Simulation summary

La₆Rh₂Sn in C2/m, No. 12 was studied in r2SCAN, where its ε2^inter(0.5 eV) equals 63, its ε2^inter(0.75 eV) equals 53, its ε2^inter(1 eV) equals 40, its ε2^inter(1.25 eV) equals 27, its ε2^inter(1.5 eV) equals 24 and its ε2^inter(2 eV) equals 21.

Pd₅HgP in P4/mmm, No. 123 was studied in r2SCAN, where its ε2^inter(3 eV) equals 11 and its ε2^inter(5 eV) equals 4.8.

Within r2SCAN, Ba₃Ga₂Si₃ in Cmcm, No. 63 is found to have an ε2^inter(3 eV) of 18 and an ε2^inter(5 eV) of 6.4.

ReCoB in Pnma was studied in r2SCAN, where its ε2^inter(0.5 eV) equals 81, its ε2^inter(0.75 eV) equals 42, its ε2^inter(1 eV) equals 47, its ε2^inter(1.25 eV) equals 46, its ε2^inter(1.5 eV) equals 51 and its ε2^inter(2 eV) equals 37.

Within r2SCAN, MgZr6In in P4/mmm is found to have an ε2^inter(0.5 eV) of 73, an ε2^inter(0.75 eV) of 66, an ε2^inter(1 eV) of 53, an ε2^inter(1.25 eV) of 41, an ε2^inter(1.5 eV) of 29 and an ε2^inter(2 eV) of 19.

CaMg₂ in I4/mmm, No. 139 was studied in r2SCAN, where its ε2^inter(3 eV) equals 3.3 and its ε2^inter(5 eV) equals 2.0.

L21 Fe₂VGe was studied in r2SCAN, where its ε2^inter(3 eV) equals 22 and its ε2^inter(5 eV) equals 10.

NiSnSe4 in C2/m was studied in r2SCAN+rVV10, where its ε2^inter(3 eV) equals 9.4 and its ε2^inter(5 eV) equals 5.7.

Within r2SCAN, Ag₅Sb in Amm2, No. 38 is found to have an ε2^inter(3 eV) of 7.4 and an ε2^inter(5 eV) of 4.2.

Within r2SCAN, NbRuPdPt in Pmmm, No. 47 is found to have an ε2^inter(0.5 eV) of 33, an ε2^inter(0.75 eV) of 39, an ε2^inter(1 eV) of 44, an ε2^inter(1.25 eV) of 47, an ε2^inter(1.5 eV) of 56 and an ε2^inter(2 eV) of 44.

Ru₃CuGa₄ in Pmmm, No. 47 was studied in r2SCAN, where its ε2^inter(0.5 eV) equals 21, its ε2^inter(0.75 eV) equals 25, its ε2^inter(1 eV) equals 23, its ε2^inter(1.25 eV) equals 25, its ε2^inter(1.5 eV) equals 25 and its ε2^inter(2 eV) equals 18.

Within r2SCAN, MgPtO₂ in Cmmm, No. 65 is found to have an ε2^inter(3 eV) of 1.2 and an ε2^inter(5 eV) of 1.9.

Within r2SCAN, Sc₁₂Co₆Bi in Im3̄, No. 204 is found to have an ε2^inter(0.5 eV) of 48, an ε2^inter(0.75 eV) of 28, an ε2^inter(1 eV) of 22, an ε2^inter(1.25 eV) of 23, an ε2^inter(1.5 eV) of 22 and an ε2^inter(2 eV) of 24.

Within r2SCAN, Sc₂PtZn₁₆ in R3m, No. 160 is found to have an ε2^inter(3 eV) of 21 and an ε2^inter(5 eV) of 6.2.

Within r2SCAN, LaSc₂ in P3̄m1, No. 164 is found to have an ε2^inter(3 eV) of 8.2 and an ε2^inter(5 eV) of 3.5.

Within r2SCAN, SrPtAl in Pbcm is found to have an ε2^inter(0.5 eV) of 47, an ε2^inter(0.75 eV) of 28, an ε2^inter(1 eV) of 18, an ε2^inter(1.25 eV) of 14, an ε2^inter(1.5 eV) of 14 and an ε2^inter(2 eV) of 16.

Within r2SCAN, Y₂MgSn₉ in P4/mmm, No. 123 is found to have an ε2^inter(0.5 eV) of 220, an ε2^inter(0.75 eV) of 132, an ε2^inter(1 eV) of 77, an ε2^inter(1.25 eV) of 59, an ε2^inter(1.5 eV) of 45 and an ε2^inter(2 eV) of 22.

Pd5AlSb in P4/mmm was studied in r2SCAN, where its ε2^inter(3 eV) equals 10 and its ε2^inter(5 eV) equals 5.4.

Within r2SCAN, RhInGa₃ in P1, No. 1 is found to have an ε2^inter(0.5 eV) of 60, an ε2^inter(0.75 eV) of 46, an ε2^inter(1 eV) of 46, an ε2^inter(1.25 eV) of 41, an ε2^inter(1.5 eV) of 32 and an ε2^inter(2 eV) of 23.

Y2Rh4Sn3 in Cmce was studied in r2SCAN, where its ε2^inter(3 eV) equals 11 and its ε2^inter(5 eV) equals 8.5.

Hf₃Ni₂Au₃ in P6̄2m, No. 189 was studied in r2SCAN, where its ε2^inter(3 eV) equals 18 and its ε2^inter(5 eV) equals 8.4.

Within r2SCAN, MgZn2-type YRe₂ is found to have an ε2^inter(0.5 eV) of 69, an ε2^inter(0.75 eV) of 72, an ε2^inter(1 eV) of 49, an ε2^inter(1.25 eV) of 49, an ε2^inter(1.5 eV) of 39 and an ε2^inter(2 eV) of 26.

Ni₃Ga₂ in R3̄m, No. 166 was studied in r2SCAN, where its ε2^inter(3 eV) equals 9.6 and its ε2^inter(5 eV) equals 9.7.

Within r2SCAN, Hf₂Ir in Fd3̄m, No. 227 is found to have an ε2^inter(0.5 eV) of 43, an ε2^inter(0.75 eV) of 33, an ε2^inter(1 eV) of 40, an ε2^inter(1.25 eV) of 36, an ε2^inter(1.5 eV) of 24 and an ε2^inter(2 eV) of 22.

Ca2MgRh2 in P4/mbm was studied in r2SCAN, where its ε2^inter(3 eV) equals 13 and its ε2^inter(5 eV) equals 3.9.

211 MAX phase V₂AlC was studied in r2SCAN, where its ε2^inter(3 eV) equals 16 and its ε2^inter(5 eV) equals 13.

Cu₃Si in Pm3̄m, No. 221 was studied in r2SCAN, where its ε2^inter(0.5 eV) equals 9.9, its ε2^inter(0.75 eV) equals 18, its ε2^inter(1 eV) equals 22, its ε2^inter(1.25 eV) equals 22, its ε2^inter(1.5 eV) equals 23 and its ε2^inter(2 eV) equals 10.

Y₃As₂S in Immm, No. 71 was studied in r2SCAN, where its ε2^inter(3 eV) equals 7.6 and its ε2^inter(5 eV) equals 8.5.

ordered GeTe₀.₅Se₀.₅ in Pm, No. 6 was studied in r2SCAN+rVV10, where its ε2^inter(0.5 eV) equals 4.0, its ε2^inter(0.75 eV) equals 6.7, its ε2^inter(1 eV) equals 16, its ε2^inter(1.25 eV) equals 32, its ε2^inter(1.5 eV) equals 41 and its ε2^inter(2 eV) equals 40.

Mg₃Ag₄Ga₂ in C2/m, No. 12 was studied in r2SCAN, where its ε2^inter(3 eV) equals 10 and its ε2^inter(5 eV) equals 2.4.

FePd₃Pt₄ in I4/mmm, No. 139 was studied in r2SCAN, where its ε2^inter(0.5 eV) equals 118, its ε2^inter(0.75 eV) equals 86, its ε2^inter(1 eV) equals 74, its ε2^inter(1.25 eV) equals 52, its ε2^inter(1.5 eV) equals 38 and its ε2^inter(2 eV) equals 24.

Within r2SCAN, LaZnAl₃ in I4mm, No. 107 is found to have an ε2^inter(0.5 eV) of 65, an ε2^inter(0.75 eV) of 42, an ε2^inter(1 eV) of 43, an ε2^inter(1.25 eV) of 39, an ε2^inter(1.5 eV) of 29 and an ε2^inter(2 eV) of 27.